DFT results

Calculations on a vacancy–scandium defect pair (v_{Ga}–Sc_{Ga}) in hexagonal gallium mononitride (charge -2, spin 1/2, about C1 symmetry, nucleus: N with 4 Ga at 1.95 to 1.96 Å, 2.97 Å from the atom with the most spin, the lower in isotropic coupling's size of 2 such) with HSE06 yield a principal component of A(¹⁴N) with the smallest absolute value of 2.67 MHz, an intermediate-magnitude principal value of the ¹⁴N hyperfine tensor of 2.68 MHz, an A(¹⁴N) principal value (largest in magnitude) of 8.94 MHz and a core spin-polarisation contribution to the ¹⁴N Fermi contact term of -1.97 MHz.
Calculations on a hydrogen–hafnium defect pair (Hᵢ–Hf_{Al}) in wurtzite aluminium nitride (P6₃mc, No. 186) (charge +1, spin 1/2, about Cs symmetry, nucleus: N with 4 Al at 1.90 to 1.92 Å and 1 H at 2.05 Å, 2.05 Å from the atom with the most spin, mean of 2 alike) with HSE06 (remark: this charge is never the stable one) yield a principal component of A(¹⁴N) with the smallest absolute value of 8.80 MHz, an intermediate-magnitude principal value of the ¹⁴N hyperfine tensor of 8.83 MHz, an A(¹⁴N) principal value (largest in magnitude) of 22.4 MHz and a core spin-polarisation contribution to the ¹⁴N Fermi contact term of -4.16 MHz.
Calculations on Be on B's site next to Be on B's site in BN (F-43m) (charge -1, spin 1/2, about C2v symmetry, nucleus: N with 4 B at 1.55 to 1.57 Å, 2.47 Å from the atom with the most spin, mean of 4 alike) with HSE06 yield a principal component of A(¹⁴N) with the smallest absolute value of 0.05 MHz, an intermediate-magnitude principal value of the ¹⁴N hyperfine tensor of 0.27 MHz, an A(¹⁴N) principal value (largest in magnitude) of 6.01 MHz and a core spin-polarisation contribution to the ¹⁴N Fermi contact term of -1.87 MHz.